First-principles data

Compound; Space group; Theory; Electron effective mass m* [m_e]
zinc-blende aluminum phosphide; -; rSCAN; 0.32
CdLi2SiO4; C2221; PBE; 0.48